Computed values

At the r2SCAN+SOC level, the (100) Ti5Te surface (Cmmm, no. 65) (8.1 Å film) shows a calculated band gap of 0.0 eV.
According to PET-OMat-S+D3(BJ) (machine-learned potential), ordered Cd0.25Mg0.75S0.75Se0.25 (Amm2, no. 38) has a volume of 24 Å³/atom.
At the r2SCAN level, the (100) surface of SrRuP (P4/nmm) (8.0 Å film) shows a mean distance to the nearest neighbour of 2.582 Å, a distance between the film's outermost nuclei of 6.188 Å and a shortest distance between two atoms of 2.280 Å.
According to PBEsol, a (110) film of W2PtPd3 (about 9 Å thick (on the ordered crystal's own axes)) has a lattice constant a of 4.785 Å, a lattice constant b of 8.184 Å, a mean distance to the nearest neighbour of 2.638 Å and a height between the outermost atoms of 6.857 Å.
According to r2SCAN+rVV10, ordered TiPtSe3.5Te0.5 (Pm, no. 6) has a lattice constant a of 6.378 Å, a lattice constant b of 3.685 Å and a lattice constant c of 11.53 Å.
According to LDA, ordered MoReS2.5Te1.5 (Pm, no. 6) has a density of states within about 0.4 eV of the Fermi level of 0.419 states/eV per atom.
According to PET-OMat-S+D3(BJ) (machine-learned potential), the (110) RbKAuAs surface (Ama2, no. 40) (12.1 Å film) has a surface energy of 0.6 J/m2.
At the PBEsol level, LiPdH (P4/mmm, no. 123) shows a density of states within about 0.2 eV of the Fermi level of 0.145 states/eV per atom.